DFT results

Calculations on Al_Cu at the (211) twin boundary in θ-CuAl2 (segregation site: Cu, 3.1 Å from the GB plane, GB area per antisite atom 0.74 nm²) with DFT-r2SCAN (remark: not checked against measurements) yield an energy of the segregated solute minus that of the solute on a substitutional site in bulk CuAl2 of 0.30 eV.

With DFT-r2SCAN, we obtain for Si substituting for Al at the coincidence interface of Al-terminated θ-CuAl2(001) with TiN(001) (one solute atom per 0.72 nm², matched at 1:4 surface cells, rotated by 0°, TiN strained by 0.3% and 0.3%) (remark: not checked against measurements; an idealized interface, with no sites tried inside the TiN; the solute relaxes over 1 Å off that site) a segregation energy at the most stable site, relative to a substitutional site in bulk CuAl2 (negative = favorable segregation) of -0.01 eV.